DFT results

compound, symmetry, case, theory, mean atomic volume [Å^3/atom]
rhombohedral Pd3Te8, R-3, -, PET-OMAD-S (machine-learned potential), 25
cubic FeZn6, Fm-3m, spin-restricted, DFT-r2SCAN, 14